Calculated properties

Q: What does DFT-r2SCAN give for the (112) face of tetragonal Na4IrO5 (#79) (remark: may be polar)?
A: The surface energy per unit area is 0.68 J/m2.

Q: What does phonons alone in PBEsol, with the spins held in order, at 300 K give for L12 MnZn3 (#221)?
A: The phonon-limited electron mean free path at 300 K is 11.4 nm and the resistivity due to electron-phonon scattering at 300 K is 15.93 μΩ·cm.

Q: What does DFT-r2SCAN give for rhombohedral Ni3Se8 (#148) (remark: the magnetic order is undecided)?
A: The magnetic moment is 0.09 Bohr magnetons per atom.

Task: estimate the r2SCAN+U result for orthorhombic MnGa2O4 (#74).
Answer: phonon mean free path at 50% cumulative lattice thermal conductivity at 300 K (BTE, r2SCAN+U) 124.1 nm, Γ_4ph/Γ_total of heat-carrying phonons at 300 K (r2SCAN+U, BTE) 4.9 % and fraction of bulk lattice thermal conductivity retained at a grain size of 50 nm (300 K, r2SCAN+U) 38.6 %

Task: estimate the HSE06, on the structure from r2SCAN+U result for Sc3VO6 (R-3).
Answer: clamped-ion dielectric permittivity ε(∞) 4.14

Q: What does r2SCAN+rVV10 give for hexagonal K4Au6S5 (#190)?
A: The crystal density is 6.42 g/cm3, the formation energy with respect to competing phases is -13 meV per atom and the cohesive energy Ec is 3.50 eV/atom.

Q: What does DFT-r2SCAN give for the (411) face of tetragonal Nb5Ge3?
A: The E_vac − EF is 4.04 eV.

Q: What does Boltzmann equation in the hybrid HSE06 give for orthorhombic Sr2La2O5 (#64) (temperature: 300)?
A: The direction-averaged lattice thermal conductivity κ_lat at 300 K from the HSE06 phonon BTE is 1.94 W/m·K, the lowest directional lattice thermal conductivity at 300 K from the Boltzmann transport equation with HSE06 is 1.68 W/m·K, the ratio of largest to smallest principal lattice thermal conductivity at 300 K from the phonon Boltzmann equation at the HSE06 level is 1.24, the HSE06 mean relative line width of the phonon modes at 300 K from the Peierls-Boltzmann equation is 5.40 % and the relative weight of the Wigner coherence term in κ_lat at 300 K (BTE with the HSE06 hybrid functional) is 29.06 %.

Task: estimate the HSEsol result for monoclinic Ba2HgO2Cl2 (#12).
Answer: clamped-ion dielectric permittivity ε(∞) 3.35, lowest optical phonon frequency ω_opt(Γ) 73 cm⁻¹ and highest zone-centre phonon wavenumber with the longitudinal-optical (LO) correction 679 cm⁻¹

Task: estimate the DFT-PBEsol result for tetragonal BaSr8Ca4 (#87).
Answer: cell volume per atom 47.9 A^3/atom

Q: What does AMSET without the carriers' screening of phonons (r2SCAN's bands fitted to HSE06's, with spin-orbit coupling) give for Cu2CdSiSe3S (Cm)?
A: The fraction of hole scattering due to polar phonons in the pure crystal at 300 K is 97 %, the ratio of the maximum p-type power factor along the best axis to the worst-axis power factor at the same carrier concentration (AMSET, 300 K) is 1.8, the doping-optimised p-type AMSET power factor along the most favourable axis at 300 K is 11.9 μW/(cm K²), the p-type conductivity at p = 10¹⁹ cm⁻³ and 300 K (AMSET) is 65 S/cm and the AMSET-calculated mobility at 300 K for a hole concentration of 10¹⁹ cm⁻³ is 41 cm²/(V s).

Q: What does r2SCAN+rVV10 give for orthorhombic Rb3In2Bi3 (#63)?
A: The theoretical electronic band gap is 0.00 eV.